DFT results

Co6PtNi2 (P-3m1) by r²SCAN (remark: doubtful: it includes the strain energy of another functional's geometry) → formation energy from the elements 0.04 eV atom⁻¹